Simulation summary

| Crystal | Symmetry | Functional | Result |
|---|---|---|---|
| BaCl<sub>2</sub>O<sub>6</sub>Se<sub>2</sub>Zn<sub>2</sub> | R-3m, #166 | r²SCAN | hydrostatic bulk modulus 55.6 GPa |
| Ba<sub>3</sub>MgSr<sub>12</sub> | P4/mmm, #123 | r²SCAN | site moments (Mg) -0.09 μB |
| GaPd<sub>5</sub>Se | P4/mmm, #123 | r²SCAN | volume 16 Å³ per atom |
| Sb<sub>2</sub>ZnZr<sub>5</sub> | I4/mcm, #140 | r²SCAN | absorption of a small sphere in water (400 to 700 nm) 19 μm²/μm³; absorption of a small sphere in water (700 to 1350 nm) 5.4 μm²/μm³ |
| LaSb<sub>2</sub>Ti | P4/nmm, #129 | r²SCAN+rVV10 | net moment 0.0 μB per atom |
| FeNNi<sub>2</sub>Pt | P4/mmm, #123 | r²SCAN | magnetisation 0.91 T; spin polarisation at Fermi level -56 % |
| CLi<sub>3</sub>O<sub>7</sub>PZn | P2<sub>1</sub>, #4 | r²SCAN | distance to the next valence band 0.00 eV |
| Ba<sub>3</sub>Pt<sub>2</sub>Zn<sub>4</sub> | C2/m, #12 | r²SCAN | states at the Fermi level 0.67 per eV per atom |